Computed values

Task: estimate the mBEEF result for Ga6Ag2Pt7PdLa4 (I-42m) (remark: doubtful: it includes the strain energy of another functional's geometry).
Answer: mixing enthalpy with respect to P-4m2 La2Pd4AgGa3 and P-4m2 La2Pt4AgGa3 -4.741 meV atom⁻¹

Task: estimate the mBEEF result for Ga3AgPt2Pd2La2 (I212121) (remark: doubtful: it includes the strain energy of another functional's geometry).
Answer: mixing enthalpy with respect to P-4m2 La2Pd4AgGa3 and P-4m2 La2Pt4AgGa3 -8.768 meV atom⁻¹